Computed values

1. FeCuAsI (P4/nmm, #129): r2SCAN+rVV10 formation energy from the elements 0.0 eV atom⁻¹
2. Rh2IrSn (Pmmn, #59): r2SCAN meta-GGA formation energy from the elements -0.1 eV atom⁻¹
3. In2WN2 (P6_3/mmc, #194): r2SCAN meta-GGA formation energy from the elements -0.3 eV atom⁻¹
4. HfAl4GeSb (Pm, #6): r2SCAN meta-GGA formation energy from the elements 0.0 eV atom⁻¹